[TASK] monoclinic Mn1 O6 Ta2 in C2/m, #12, lattice parameters set to MnV2O6 values: largest spin moment on one atom = 4.507 μB
[r²SCAN+rVV10] triclinic F6 Fe1 In1 in P-1, #2, uniaxial strain ∥ [11-20]: -1.5%: largest spin moment on one atom = 4.184 μB, energy relative to the unstrained cell = 0.377 meV/atom, uniaxial stress, positive in tension = -0.636 GPa